Calculated properties

## YV6Sn2Ge4 (P6/mmm, No. 191)
r2SCAN results
absorptive part of the interband relative permittivity at 3 eV: 13
absorptive part of the interband relative permittivity at 5 eV: 15